Calculated properties

(101) surface of α-cristobalite SiO$_{2}$ with 4.9 Q³ silanols per nm², reaction O-H* + SiI4 → O-SiI3* + HI (first ligand exchange), 1.63 nm² cell by HSE06-D3(BJ)//r2SCAN+rVV10 with a CCSD(T) cluster correction (remark: not checked against measurements) -> reactant adsorption energy (negative if bound) -0.84 eV, ΔE$_{rxn}$ (separated reactants → separated products) -0.77 eV, energy of the adsorbed products relative to the separated reactants, prior to desorption -1.22 eV, desorption energy E$_{des}$ of the gaseous product 0.45 eV
(001)-oriented monoclinic HfO$_{2}$ after surface hydroxylation (7.6 × 10¹⁴ OH/cm² in bridging sites), N atom (in C4H12HfN2; bonded to 2 C and Hf, and to Hf of the surface) of the adsorbed product of the step O-H* + O-Hf(NMe2)3* → (O)2Hf(NMe2)2* + HNMe2 (earlier: Hf(NMe2)4 binds at O-H and loses NMe2 as HNMe2), coverage 0.95 per nm² by r2SCAN on r2SCAN+rVV10 geometries (remark: the product may have lower forms) -> net Bader charge of the nitrogen atom in the ground state -1.31 e, net Bader charge of the core-ionized nitrogen atom, core-hole charge included -1.22 e, increase in the adsorbate's Bader electron population with the core hole (an overestimate of the charge transfer) 0.24